Formula & Symmetry & Case & Theory & Remark & ΔE$_{sub}$ [eV] \\
\hline
wurtz-stannite Ag$_{2}$CdSiS$_{4}$ & - & Hg$_{Cd}$ defect, sublattice concentration 1/4 & PET-OMat-S (machine-learned potential) & - & 1.05 \\
InAl$_{5}$Sb$_{6}$ & P3m1, #156 & Pb$_{In}$ defect, sublattice concentration 1/4 & r2SCAN+rVV10 & doubtful: it includes the strain energy of another functional's geometry & 1.28 \\
CaV$_{2}$O$_{6}$ (calcium metavanadate) & C2/m, #12 & Se$_{O}$ defect (site 1 of 3), sublattice concentration 1/36 & r2SCAN+rVV10 & - & 3.40 \\
VP$_{2}$O$_{7}$ & P2$_{1}$, #4 & Nb$_{V}$ defect, sublattice concentration 1/4 & hybrid DFT (HSE06) & - & -1.64 \\
zincblende indium(III) antimonide & - & Bi$_{Sb}$ defect, sublattice concentration 1/16 & DFT-PBEsol & - & 0.28 \\
YSc$_{5}$AlN$_{7}$ & Cm, #8 & C$_{N}$ defect (site 2 of 7), sublattice concentration 1/14 & DFT (LDA) & doubtful: it includes the strain energy of another functional's geometry & 4.98 \\
Mo$_{12}$PtGe$_{3}$ & Pmmm, #47 & Ga$_{Ge}$ defect (site 2 of 2), sublattice concentration 1/6 & PET-MAD-S 1.6 (machine-learned potential) & - & -0.10 \\
HfZr2C3 & I4/mmm & B substituting for C (next to 4 Hf and 2 Zr), 1 in 15 & DFT-PBEsol & - & 1.10 \\
NiCu$_{2}$Al$_{3}$ & P4/mmm, #123 & Au$_{Cu}$ defect, sublattice concentration 1/8 & AM05 & doubtful: it includes the strain energy of another functional's geometry & -0.09 \\
NiGa5 & I4/mcm & Pt substituting for Ni, 1 in 4 & PET-OMat-S (machine-learned potential) & - & -0.79 \\
Na2UO4 & Pbam & Mg substituting for Na, 1 in 8 & DFT-PBEsol & - & -0.65 \\
Ga7P2As5 & I-4m2 & Bi substituting for As (site 3 of 3), 1 in 10 & r2SCAN+D3(BJ)-ATM & - & 1.45 \\
KCuS & Pnma & Cd substituting for Cu, 1 in 8 & r2SCAN+rVV10 & doubtful: it includes the strain energy of another functional's geometry & 1.28 \\
HgZn$_{2}$SeTe$_{2}$ & P3m1, #156 & I$_{Se}$ defect (next to 4 Zn), sublattice concentration 1/6 & DFT (r2SCAN) & - & 1.08 \\
Nb$_{6}$RuAu & Pm-3, #200 & Ag$_{Au}$ defect, sublattice concentration 1/4 & DFT-PBEsol & - & 1.20 \\
LaNi$_{4}$Cu & F-43m, #216 & Ag$_{Cu}$ defect, sublattice concentration 1/4 & DFT (r2SCAN) & - & -0.16 \\
B20 cobalt monosilicide & P2$_{1}$3, #198 & Fe$_{Si}$ defect, sublattice concentration 1/16 & MACE-MPA-0 (machine-learned potential) & - & 1.40 \\
Zn$_{2}$Sn$_{2}$As$_{3}$Sb & C2, #5 & Hg$_{Zn}$ defect, sublattice concentration 1/8 & hybrid DFT (HSE06) & doubtful: it includes the strain energy of another functional's geometry & 0.77 \\
ScSe (scandium monoselenide) & P6$_{3}$/mmc, #194 & S$_{Se}$ defect (site 1 of 2), sublattice concentration 1/16 & DFT-PBEsol & - & -0.80 \\
Ru$_{6}$NiAl$_{7}$ & R-3, #148 & Hg$_{Al}$ defect (next to 2 Ni and 6 Ru), sublattice concentration 1/14 & LAK & doubtful: it includes the strain energy of another functional's geometry & 4.36 \\
Hf$_{2}$TiNbSi$_{8}$ & C222, #21 & Sc$_{Hf}$ defect, sublattice concentration 1/8 & PET-OMAD-S (machine-learned potential) & - & 0.41 \\
chalcopyrite CuBSe$_{2}$ & - & Na$_{Cu}$ defect, sublattice concentration 1/8 & PET-OMat-S (machine-learned potential) & - & -0.54 \\
In$_{4}$Ga$_{4}$As$_{3}$Sb$_{5}$ & P1, #1 & Se$_{As}$ defect (site 2 of 2), sublattice concentration 1/6 & hybrid DFT (HSE06) & doubtful & 0.34 \\
MgCu4Bi & F-43m & Pt substituting for Cu, 1 in 16 & r2SCAN+rVV10 & - & -0.95 \\
Ta$_{2}$WMoC$_{4}$ & P3m1, #156 & Nb$_{Ta}$ defect (site 1 of 2), sublattice concentration 1/8 & hybrid DFT (HSE06) & - & 0.08 \\
BeZn3Te4 & P-43m & I substituting for Te, 1 in 16 & PBEsol+D3 & doubtful: it includes the strain energy of another functional's geometry & 1.30 \\
Ga$_{5}$AlP$_{2}$As$_{4}$ & Pmm2, #25 & Ge$_{Ga}$ defect (site 4 of 5), sublattice concentration 1/10 & PET-OMAD-S+D3(BJ) (machine-learned potential) & - & 0.93 \\
Y$_{2}$TeS & R3m, #160 & I$_{Te}$ defect, sublattice concentration 1/13 & DFT (r2SCAN) & - & 1.25 \\
TaW3S2Se6 & Pm & As substituting for Se (site 5 of 6), 1 in 12 & PET-OMat-S (machine-learned potential) & doubtful: it includes the strain energy of another functional's geometry & 1.10 \\
δ-Al$_{3}$Ni$_{2}$ & - & Li$_{Al}$ defect (6-fold site), sublattice concentration 1/18 & DFT-PBEsol & - & 1.48 \\
ScCuZrSe$_{4}$ & Imma, #74 & Sr$_{Sc}$ defect, sublattice concentration 1/4 & DFT-PBEsol & - & 1.21 \\
RuLaBa2O6 & P-1, no. 2 & lutetium dopant on a barium site, 1 in 6 & MACE-MPA-0+D3(BJ) (machine-learned potential) & not the ground state & -0.77 \\